First-principles data

We ran r2SCAN meta-GGA on the P_Si defect in beta-trisilicon tetranitride [P6_3/m] (spin magnetic moments of 0 and 1 μB in charge states +1 and 0, respectively) (remark: one charge is never the lowest (negative U); such barriers missed their lab check, and real ones can be far lower) and found that its classical capture barrier from the configuration-coordinate curves (hole capture at charge 0) is 0.60 eV. We ran r2SCAN meta-GGA on the Li_Ga defect in monoclinic gallia (Ga sublattice position coordinated by 4 O atoms, mean separation 1.84 Å, total spin magnetization 1 μB (charge state -1), 0 μB (charge state -2), metastable state of the -2 defect) (remark: the host also self-traps holes; from an extrapolated curve; such barriers missed their lab check, and real ones can be far lower) and found that its classical capture barrier from the configuration-coordinate curves (hole capture at charge -2) is 0.11 eV. We ran DD-r2SCAN on In_Si–B_Si in c-elemental silicon (spin magnetic moments of 1 and 0 μB in charge states -1 and -2, respectively) (remark: the pair isn't bound at some charges; from an extrapolated curve; such barriers missed their lab check, and real ones can be far lower) and found that its classical capture barrier from the configuration-coordinate curves (hole capture at charge -2) is 0.88 eV. When the Br_O defect in monoclinic hafnium dioxide (at the O site with 3 Hf neighbors (average distance 2.08 Å), spin moment 0 μB in the +5 charge state and 1 μB in the +4 charge state) is calculated with HISS (remark: it has rearranged away from the named sites; a lower electronic state was found; one charge is never the lowest (negative U); an unsure charge correction; the host also self-traps holes; such barriers missed their lab check, and real ones can be far lower), the classical capture barrier from the configuration-coordinate curves (hole capture at charge +4) is 0.34 eV and the Marcus capture barrier (hole capture at charge +4) is 0.27 eV.